An osmium interstitial (Os$_\text{i}$) in OsAl (No. 221) was studied in GGA-PBEsol (remark: the same calculation in r2SCAN missed its lab check on diffusion in compounds), where its diffusion barrier equals 0.23 eV and its E$_{a}$ of diffusion including the defect formation energy, stoichiometric compound at 300 °C equals 6.51 eV. Migration of the Ti$_\text{Ga}$–V$_\text{Ga}$ pair in cubic gallium arsenide (path: the lowest for long-range travel, charge -2) was studied in HSE06, where its diffusion barrier equals 1.86 eV. Within HSE06, manganese interstitial migration in m-hafnium oxide (path: the lowest for long-range travel along one line, charge +2) (remark: a change of spin could lower the barrier; not checked against measurements) is found to have a diffusion barrier of 3.48 eV and a pressure derivative of the migration barrier, dE_m/dP of 7.4 Å³. the hafnium vacancy on the Hf/Si-terminated (101) face of Hf$_{2}$Si in the CuAl$_{2}$ structure (ideal cut, lowest-energy termination) was studied in GGA-PBEsol (remark: the same calculation in r2SCAN missed its lab check on pure metals' adatoms; this ideal face wouldn't be stable in equilibrium; the path runs obliquely to this direction), where its hopping barrier along [$\bar{1}$$\bar{1}$1] equals 2.43 eV, its sum of formation and migration energies for diffusion along [$\bar{1}$$\bar{1}$1], stoichiometric composition at 300 °C equals 3.13 eV, its E$_{m⊥}$, migration barrier perpendicular to the [$\bar{1}$$\bar{1}$1] direction equals 2.43 eV and its total activation energy of diffusion (E$_{form}$ + E$_{mig}$), direction perpendicular to [$\bar{1}$$\bar{1}$1], stoichiometric crystal at 300 °C equals 3.13 eV. Al migration by the interstitial mechanism in CoSi2 (Fm-3m) was studied in optB86b-vdW on r²SCAN geometries (remark: not checked against measurements), where its 3D migration barrier equals 2.71 eV and its E$_{sol}$ of Al at the highest saddle point (μ_Al = E$_{bulk}$) equals 3.83 eV. Platinum interstitial migration in TiC (titanium carbide) (No. 225) was studied in PBEsol on r²SCAN geometries (remark: not checked against measurements), where its 3D migration barrier equals 3.16 eV, its E$_{sol}$ of Pt at the highest saddle point (μ_Pt = E$_{bulk}$) equals 10.03 eV, its E$_{int}$ − E$_{min}$, with E$_{int}$ for the true interstitial and E$_{min}$ for the lowest-energy form, on a host site equals 3.04 eV and its diffusion barrier between interstitial sites, excluding paths that rest on a host atom's site equals 0.47 eV. Nickel interstitial migration in MoSi$_{2}$ (molybdenum disilicide) (No. 139) was studied in optB86b-vdW on r²SCAN geometries (remark: not checked against measurements), where its activation energy for migration within the (001) plane equals 3.48 eV and its upper limit on the migration energy for diffusion in all three dimensions equals 3.71 eV. Within r²SCAN, vacancy-assisted titanium migration in NiAl (nickel monoaluminide) (No. 221) (on Ni's site, paired with a vacancy of Ni) (remark: not checked against measurements; an upper bound; activation energies built on it missed their lab check) is found to have a 3D migration barrier of 2.89 eV and a highest saddle-point energy for solute jumps, relative to the most stable solute–vacancy pair of 1.52 eV. Within r²SCAN, paired Ru and Si vacancies in RuSi (ruthenium monosilicide) (No. 221) (remark: this method missed its lab check on diffusion in compounds) is found to have a diffusion barrier of 2.60 eV, an E$_{a}$ of diffusion including the defect formation energy, stoichiometric compound at 300 °C of 3.82 eV and an E$_{m}$ relative to the lowest metastable minimum on the path of 2.56 eV. Cu migration by the interstitial mechanism in TiTaN2 (I41/amd) (an ordered alloy) was studied in optB86b-vdW on r²SCAN geometries (remark: not checked against measurements), where its activation energy for migration in the [100] direction equals 0.74 eV, its 3D migration barrier equals 0.82 eV and its E$_{sol}$ of Cu at the highest saddle point (μ_Cu = E$_{bulk}$) equals 8.22 eV. Within RPBE, a vacancy on the silicon sublattice (V$_\text{Si}$) in Ta$_{2}$Si (ditantalum silicide) (No. 140) (remark: the same calculation in r2SCAN missed its lab check on diffusion in compounds; a lower path may exist) is found to have a basal-plane migration energy of 6.44 eV and a basal-plane diffusion activation energy Q, E$_{f}$ + E$_{m}$, stoichiometric composition at 300 °C of 8.85 eV. diffusion of the interstitial H along the Σ3 (112)[1-10] symmetric tilt grain boundary in CsCl-type IrAl was studied in GGA-PBEsol (remark: not checked against measurements), where its migration barrier E$_{m}$, [1$\bar{1}$0] direction equals 0.89 eV, its migration barrier E$_{m}$, [11$\bar{1}$] direction equals 1.02 eV, its lowest-direction migration energy relative to bulk equals 0.34 eV and its migration barrier in the easiest direction minus the bulk's, plus the segregation energy equals -0.63 eV. Within HSE06, Y migration by the vacancy mechanism in hexagonal La2O3 (P-3m1) (path: the lowest for long-range travel within one plane, on La's site, paired with a vacancy of La, charge -3) (remark: an unconfirmed saddle; not checked against measurements) is found to have a diffusion barrier of 1.89 eV. Within GGA-PBEsol, the Al adatom on La-terminated C15 Al2La(100) (ideal cut, lowest-energy termination) (remark: the same calculation in r2SCAN missed its lab check on pure metals' adatoms; this ideal face wouldn't be stable in equilibrium) is found to have an activation energy for migration along the slower of two orthogonal surface axes of 0.99 eV and a migration energy along the faster of two perpendicular surface directions of 0.51 eV. Within RPBE on r²SCAN geometries, vacancy-assisted silver migration in HfN (hafnium nitride) (No. 225) (on Hf's site, paired with a vacancy of Hf) (remark: not checked against measurements; activation energies built on it missed their lab check) is found to have a 3D migration barrier of 3.36 eV and a highest saddle-point energy for solute jumps, relative to the most stable solute–vacancy pair of 0.41 eV. Vacancy-assisted gold migration in TaSi$_{2}$ (tantalum disilicide) (No. 180) (on Ta's site, paired with a vacancy of Ta) was studied in PBEsol on r²SCAN geometries (remark: not checked against measurements; an upper bound; activation energies built on it missed their lab check), where its activation energy for migration in the [010] direction equals 5.42 eV, its upper estimate of the hopping barrier for two-dimensional migration within the (100) plane equals 5.46 eV, its upper limit on the migration energy for diffusion in all three dimensions equals 5.58 eV and its highest saddle-point energy for solute jumps, relative to the most stable solute–vacancy pair equals 4.77 eV. Tungsten interstitial migration in ordered Hf$_{0.5}$Zr$_{0.5}$O$_{2}$ (No. 7) (an ordered alloy, path: the lowest for long-range travel along one line, charge +2) was studied in GGA-PBEsol (remark: not checked against measurements), where its diffusion barrier equals 2.95 eV. Boron interstitial migration in diamond (carbon) (path: the lowest for long-range travel, charge -1) was studied in r²SCAN, where its diffusion barrier equals 4.04 eV. Copper interstitial migration in cubic scandium oxide (No. 206) (path: the lowest for long-range travel, charge +1) was studied in r²SCAN (remark: not checked against measurements), where its diffusion barrier equals 0.17 eV. diffusion of the Si self-interstitial along the coincidence interface of C54 TiSi2(001) with Ru(0001) (matched at 1:3 surface cells, rotated by 29.9°, Ru strained by 2% and 1.4%, with a the shortest axis and c the longest) was studied in RPBE (remark: the same calculation in r2SCAN missed its lab check; an idealized interface), where its migration barrier E$_{m}$, [110] direction equals 0.12 eV, its E$_{m}$ in the plane, perpendicular to [110] equals 0.12 eV, its lowest-direction migration energy relative to bulk equals 0.03 eV and its migration barrier in the easiest direction minus the bulk's, plus the segregation energy equals -0.33 eV. Al migration by the vacancy mechanism in Ta2AlC (P63/mmc) (self-diffusion) was studied in r²SCAN (remark: not checked against measurements; activation energies built on it missed their lab check), where its activation energy for migration within the (001) plane equals 0.67 eV. Within HSE06, Ti migration by the interstitial mechanism in BN (F-43m) (path: the lowest for long-range travel, charge +2) (remark: not checked against measurements) is found to have a diffusion barrier of 1.10 eV. Within GGA-PBEsol, diffusion of the Ni self-interstitial along the (101) twin boundary in MnP-type NiSi (remark: not checked against measurements; a path might leave an antisite behind) is found to have a migration barrier E$_{m}$, [$\bar{1}$01] direction of 2.03 eV, a lowest-direction migration energy relative to bulk of -1.80 eV and a migration barrier in the easiest direction minus the bulk's, plus the segregation energy of -3.33 eV. Within PBEsol on r²SCAN geometries, vacancy-assisted titanium migration in Ir (iridium) (No. 225) (on Ir's site, paired with a vacancy of Ir) (remark: not checked against measurements; a lower, disordered structure isn't counted) is found to have a 3D migration barrier of 2.78 eV, a highest saddle-point energy for solute jumps, relative to the most stable solute–vacancy pair of 1.72 eV and a solute–vacancy binding energy (positive = attractive) of -0.17 eV.